DFT results

With GGA-PBEsol, we obtain for MnPt7 (Fm-3m, No. 225) (remark: not the ground state) a shear modulus (Hill average) of 87.74 GPa, a Young's modulus (Hill average) of 237.1 GPa, an elastic constant C11 of 351.9 GPa, an elastic constant C12 of 221.8 GPa, an elastic constant C44 of 107.2 GPa and a Poisson's ratio (Hill average) of 0.351.
Calculations on RbHgGaF6 (P312) with GGA-PBEsol yield a shear modulus (Hill average) of 10.35 GPa, a Young's modulus (Hill average) of 27.85 GPa, an elastic constant C11 of 63.84 GPa, an elastic constant C12 of 44.72 GPa and an elastic constant C13 of 17.95 GPa.
Calculations on Ag2AlInO4 (P-3m1, No. 164) with PET-OMAD-S+D3(BJ) (machine-learned potential) yield a shear modulus (Hill average) of 35.45 GPa, a Young's modulus (Hill average) of 98.39 GPa, an elastic constant C11 of 205.7 GPa, an elastic constant C12 of 89.81 GPa, an elastic constant C13 of 90.52 GPa and an elastic constant C33 of 419.1 GPa.
With MACE-MPA-0 (machine-learned potential), we obtain for Mo5NbTa2 (C2/m, No. 12) a shear modulus (Hill average) of 92.52 GPa, a Young's modulus (Hill average) of 249.8 GPa, a Poisson's ratio (Hill average) of 0.350, a longitudinal speed of sound in a polycrystal of 5.852 km/s, a transverse speed of sound in a polycrystal of 2.810 km/s and an elastic Debye temperature of 369.1 K.
With SevenNet-0+D3(BJ) (machine-learned potential), we obtain for InO3Sc (Pnma, No. 62) a shear modulus (Hill average) of 60.38 GPa, a Young's modulus (Hill average) of 159.5 GPa, a highest zone-centre vibration of the computed cell of 648.8 cm⁻¹, a Poisson's ratio (Hill average) of 0.321, a longitudinal speed of sound in a polycrystal of 6.340 km/s and a transverse speed of sound in a polycrystal of 3.258 km/s.
Calculations on Al3AsP2 (P6_3mc, No. 186) with GFN1-xTB (tight binding) yield a shear modulus (Hill average) of 34.09 GPa, a Young's modulus (Hill average) of 87.82 GPa, an elastic constant C11 of 119.7 GPa, an elastic constant C12 of 51.54 GPa, an elastic constant C13 of 35.38 GPa and an elastic constant C33 of 137.6 GPa.
With MACE-MPA-0 (machine-learned potential), we obtain for Ag3S4Ti (P-43m, No. 215) a shear modulus (Hill average) of 8.93 GPa, a Young's modulus (Hill average) of 22.90 GPa, an elastic constant C11 of 34.12 GPa, an elastic constant C12 of 9.27 GPa, an elastic constant C44 of 7.14 GPa and a Poisson's ratio (Hill average) of 0.282.
Calculations on CuTi3 (Immm, No. 71) with PET-OMat-S (machine-learned potential) yield a shear modulus (Hill average) of 25.55 GPa, a Young's modulus (Hill average) of 70.94 GPa, a Poisson's ratio (Hill average) of 0.388, a longitudinal speed of sound in a polycrystal of 5.068 km/s, a transverse speed of sound in a polycrystal of 2.166 km/s and an elastic Debye temperature of 290.5 K.
Calculations on Ag2LaSb2Zr (P-3m1, No. 164) with SevenNet-0 (machine-learned potential) yield a shear modulus (Hill average) of 13.94 GPa, a Young's modulus (Hill average) of 39.63 GPa, an elastic constant C11 of 139.1 GPa, an elastic constant C12 of 94.39 GPa, an elastic constant C13 of 65.57 GPa and an elastic constant C33 of 83.40 GPa.
Calculations on Ge4NiPt3Zr4 (R3m, No. 160) with PET-OMat-S (machine-learned potential) yield a shear modulus (Hill average) of 61.87 GPa, a Young's modulus (Hill average) of 162.1 GPa, an elastic constant C11 of 227.3 GPa, an elastic constant C12 of 103.5 GPa, an elastic constant C13 of 94.15 GPa and an elastic constant C33 of 239.1 GPa.
Calculations on Al5As4Sb (Imm2, No. 44) with PET-OMAD-S (machine-learned potential) yield a shear modulus (Hill average) of 34.33 GPa, a Young's modulus (Hill average) of 87.14 GPa, a Poisson's ratio (Hill average) of 0.269, a Vickers hardness (empirical estimate) of 5.184 GPa, a longitudinal speed of sound in a polycrystal of 5.316 km/s and a transverse speed of sound in a polycrystal of 2.988 km/s.
With SevenNet-l3i5 (machine-learned potential), we obtain for Au2Cu3AgIn2 (C222) a shear modulus (Hill average) of 9.18 GPa, a Young's modulus (Hill average) of 26.76 GPa, a Poisson's ratio (Hill average) of 0.458, a longitudinal speed of sound in a polycrystal of 3.231 km/s, a transverse speed of sound in a polycrystal of 0.897 km/s and an elastic Debye temperature of 119.0 K.